EuGe2-type BaSi2, (11-20) face, thickness t = 10.2 Å
functional: r²SCAN
DOS near E_F (about ±0.2 eV): 0.272 states/eV per atom